| crystal | system | functional | remark | result |
|---|---|---|---|---|
| clean Ru(0001) | reaction [C6H17N2Si]* + Ru(dmpd)2 → dmpd* + [C6H17N2Si]Ru(dmpd)* (Ru(dmpd)2 = bis(2,4-dimethylpentadienyl)ruthenium) at a full inhibitor layer of bis(dimethylamino)dimethylsilane (bound by SiMe2(NMe2)2 → SiC6H17N2* + ½ H2; 1.9 per nm²), 1.57 nm² cell, gas at 10 Pa | transition-state theory on r2SCAN+rVV10 | not checked against measurements; from a constrained structure, not a true saddle; with estimated vibrations | log10 of the prefactor of the reaction from the adsorbed state in s⁻¹ (250 °C) 12.3; log10 of the rate constant of the reaction from the adsorbed state in s⁻¹ (250 °C) -20.6 |
| polar orthorhombic (space group No. 29) HfO2 with Sn on 3.12% of cation sites and uncompensated V_O on 1.56% of the O sublattice | stress-free, one quasi-random Hf31SnO63 cell, uniform polarization reversal with the polar and spacer layers swapping roles | GGA-PBEsol | not checked against measurements; another path to the same state is lower | switching barrier 89.1 meV per formula unit |
| aqueous cleavage of the Si-Si bond of SiH-Si at a corner of a ten-atom cage cut from silicon and capped with H, as on a (111) face (a cluster model of silicon) by F⁻ | 3 further explicit waters, etchant at 1 mol/L, associative path | LC-ωPBE-D3(BJ)/SMD//B3LYP-D4 | this method missed its lab check; no saddle was found, so a constrained structure stands in for it | Gibbs energy of the second transition state relative to the separated reactants (Si-Si breaks, 25 °C) 131.4 kJ/mol; Gibbs energy of the third transition state relative to the separated reactants (Si-O forms, 25 °C) 132.9 kJ/mol |
| single Pt adatom on monolayer WSe2 | - | r2SCAN+rVV10 | this method missed its lab check on barriers | hopping diffusion barrier in the easiest direction 0.599 eV |